Calculated properties

crystal	symmetry	system	functional	remark	mean electron effective mass [m_e]
InGaAl2N4	P3m1	+1% uniaxial strain along [1-100]	DFT-PBEsol	-	0.20
MgB2H8	P42nm	+1% biaxial strain in the (100) plane, other dimensions held	r2SCAN+D4	-	0.60
ordered Ga0.2Al0.8Sb	No. 82	-	RPBE	doubtful	0.07
ordered SrHf0.5Ti0.5O3	No. 25	-1.5% biaxial strain in the (010) plane	DFT (r2SCAN)	doubtful	0.95
PbSiF6	R-3	+1% biaxial strain in the (10-10) plane	DFT (LDA)	-	0.85
Cd2O7Sb2	No. 227	-	DFT-PBEsol	doubtful: the differences between the cells may be largely numerical noise or rounding	0.18
zirconium tin sulfide (ZrSnS4)	No. 82	-	r2SCAN+rVV10	-	0.65
BiO3Sb	No. 148	-	MS2	-	0.76
Hf2O16Si4SnZr	No. 71	-2.4% biaxial strain in the (001) plane	DFT-PBE	-	0.64
AlB3N4	No. 25	-	optB88-vdW	-	0.88
ordered ZrGe0.5Si0.5O4	No. 65	-	DFT (LDA)	-	0.42
spinel CdGa2O4	-	-	PBE+D3(BJ)	-	0.18
ordered Hf0.25Zr0.25Ti0.5O2	No. 38	-	DFT (r2SCAN)	doubtful	1.14
ordered ZnS0.8Te0.2	No. 119	+1.5% biaxial strain in the (001) plane	DFT-PBEsol	-	0.14
ZrPtS2Se2	-	sheet, +3% uniaxial strain in its plane, at right angles to a shortest lattice vector	revPBE	-	0.44
B4N3P	No. 8	-0.75% biaxial strain in the (001) plane	DFT-PBE	-	0.43
cesium gold sulfide (Cs4Au6S5)	No. 157	-	DFT-PBEsol	-	0.67
GeO2	C2/c	+1% biaxial strain in the (001) plane, other dimensions held	DFT-PBEsol	-	0.47
ordered Ga0.5Al0.5As0.25P0.75	No. 42	+1% uniaxial strain along [010]	DFT-PBE	-	0.18
Al2ClN	-	free-standing 2D crystal	DFT-PBE	-	0.70
HfO8SiSn2	No. 35	-	DFT-PBEsol	-	0.31
ZrSiC2	P3m1	-1.6% biaxial strain in the (0001) plane	DFT (r2SCAN)	-	0.72
Pb3ZrSn2O9	P4mm	on the lattice of Pb3ZrTi2O9	optB88-vdW	-	0.41
AlB2N3	Cmc21	-	GLLB-SC	-	0.88
scandium cadmium indium oxide (ScCdInO4)	No. 160	at 7.5 GPa	DFT (r2SCAN)	-	0.29
gold iodide (AuI)	No. 138	-	PBE+D3	-	0.53
ordered AlTe0.5Se0.5	No. 160	-	PBE+D3(BJ)	-	0.36
WMoSSe3	P3m1	+2% uniaxial strain along [11-20]	GFN1-xTB (tight binding)	-	0.90
CuLaOSe	No. 129	-1% biaxial strain in the (110) plane	LDA (VWN)	-	0.55
Ag2InNbO5	P4mm	-	DFT (r2SCAN)	doubtful: the gap is so narrow that the bands may be inverted	0.28
ordered ZnS0.5Se0.5	No. 115	-0.75% biaxial strain in the (110) plane	GLLB-SC	-	0.15
copper zinc aluminum selenide (CuZn2AlSe4)	No. 121	-	DFT-PBE	-	0.10